First-principles data

Cu (space group Fm-3m), solute Mo on the (111) surface, unreconstructed, with the B step (close-packed, with a triangular microfacet), on the vicinal (332) surface with terraces 11.7 Å wide, one Mo per 7.6 Å of step, with Mo in place of a top-layer Cu atom in the terrace's middle
functional: GGA-PBEsol
remark: converged only to about 0.04 eV
work function change relative to the clean surface: 0.09 eV